| crystal | space group | system | measured | functional | remark | electron affinity [eV] |
|---|---|---|---|---|---|---|
| 3R-MoS₂ | R3m, #160 | 2D slab, 1L | MoS2 (P63/mmc): electron affinity 4 eV | r2SCAN meta-GGA | - | 4.2 |
| trigonal ZnCdO₂ | P3m1, #156 | (112̄0) facet, 8.4 Å slab | - | DFT (PBEsol) | - | 5.0 |
| ZrSSe | P3m1 | sheet, 2 layers | - | HSE06@PBE | doubtful | 4.8 |
| tetragonal In₅PAs₄ | I4̄m2, #119 | (100) facet, 4.3 Å slab | - | r2SCAN meta-GGA | - | 3.6 |
| Ga2TeSe | - | sheet | - | DFT (PBEsol) | doubtful | 4.2 |
| Mg3Cd2O5 | Immm | (010) surface, 4.4 Å film | - | DFT (PBEsol) | - | 3.5 |
| Ge2STe | Cm | (010) surface, 8.1 Å film | - | r2SCAN meta-GGA | - | 4.0 |
| rhombohedral Ga₂SeS | R3m, #160 | 2D slab, 1L | - | PBE+D3 | doubtful | 3.8 |